Calculated properties

## GdFe2Ge2 (space group I4/mmm), (103) surface
r2SCAN results
E_vac − EF: 3.96 eV

## Ga5RuMn4 (space group P4/m), (310) surface plane
r2SCAN results
E_vac − EF: 4.28 eV

## ReTi2 (space group P-3m1), (01-11) surface plane
r2SCAN results
E_vac − EF: 4.52 eV

## TaMoC (space group C2/m), (31-1) surface
r2SCAN results
E_vac − EF: 4.36 eV

## SnHf2Sc (space group Cmcm), (010) surface plane
r2SCAN results
E_vac − EF: 3.74 eV

## Ir4SrB4 (space group P42/n), (310) surface plane
r2SCAN results
E_vac − EF: 4.37 eV

## OsCoMn6 (space group Cmmm), (110) surface plane
r2SCAN results
E_vac − EF: 4.06 eV

## RuTc3 (space group Pm-3m), (221) surface plane
r2SCAN results
E_vac − EF: 4.49 eV

## SiS (space group Pnma), (101) surface plane
r²SCAN+D4 results
E_vac − EF: 5.28 eV

## C15 Fe2Zr, (210) surface plane
r2SCAN results
E_vac − EF: 3.64 eV

## MgCoNi (space group Imma), (103) surface
r2SCAN results
E_vac − EF: 4.11 eV

## Zr6Ge2O (space group P4/mnc), (101) surface plane
r2SCAN results
E_vac − EF: 3.76 eV